Computed values

MgTi [Cmme]; r2SCAN; density ρ: 3.08 g/cm3
PtOF₂ [Pca2₁, #29]; r²SCAN+rVV10 (remark: elastically unstable); density ρ: 9.15 g/cm3